First-principles data

| crystal | space group | system | theory | result |
|---|---|---|---|---|
| BaMg<sub>2</sub>Te<sub>3</sub> | Cmcm | - | r²SCAN | volumetric mass density 4.87 g cm⁻³; cohesive energy E<sub>c</sub> 3.40 eV/atom |
| CaBi<sub>4</sub>Nb<sub>2</sub>O<sub>11</sub>Te | Pmc2<sub>1</sub> | - | r²SCANh | magnetization M 0.0 Bohr magnetons per atom |
| BaSeF | C2/m | anion: Se | r²SCAN | hydrolysis energy (forming H<sub>2</sub>Se) 0.39 eV per H₂O |
| Sr(VO)2(PO4)2 | Fdd2 | - | r²SCAN+U | shear modulus 67 GPa; Young's modulus 168 GPa |
| Ti<sub>2</sub>MoGeC | Cmcm | spin-orbit: if heavy | phonons alone in r²SCAN, at 300 K | resistivity due to phonon scattering at 300 K, calculated with the r2SCAN functional and any correction for spin-orbit interaction 51.79 μΩ cm; electronic mean free path ℓ at T = 300 K from r²SCAN, with any spin–orbit coupling correction included 4.2 nm |
| N | P42/mnm | - | rev-vdW-DF2 | magnetization M 0.0 Bohr magnetons per atom |
| MgCo2O4 | Fd-3m | temperature: 300 | HSE06 | maximum directional lattice thermal conductivity κ<sub>lat</sub> at T = 300 K (BTE with HSE06 force constants) 73.20 W m-1 K-1; directionally averaged lattice thermal conductivity κ<sub>L</sub> of the isotopically pure crystal at 300 K from the HSE06 phonon BTE 74.11 W m-1 K-1; proportion of heat-carrying phonon scattering due to 4-phonon interactions at 300 K (Peierls-Boltzmann equation, HSE06 hybrid functional) 1.8 %; κ-weighted median phonon MFP (HSE06, BTE, 300 K) 239.7 nm; a-axis lattice thermal conductivity at 300 K (BTE, HSE06) 73.20 W m-1 K-1; κ<sub>L</sub> along b at 300 K (BTE, HSE06) 73.20 W m-1 K-1 |
| NaBa2GaSe4 | Pnma | - | HSE06 | calculated band gap E<sub>g</sub> 3.1 eV |